DFT results

Task: estimate the RPBE result for F diffusion along the Σ13 (31-40)[0001] symmetric tilt grain boundary in hcp Ru (remark: the same calculation in r2SCAN missed its lab check).
Answer: migration barrier of the pair of substitutional F and a vacancy on Ru sites (along [0001]) 1.43 eV, migration barrier of the pair of substitutional F and a vacancy on Ru sites (along [5-720]) 1.58 eV, migration barrier of the interstitial F (along [0001]) 1.01 eV and migration barrier of the interstitial F (along [5-720]) 1.66 eV